rutile-type RuO2 (100), film thickness 6.7 Å by DFT-PBEsol -> specific surface energy 1.70 J m-2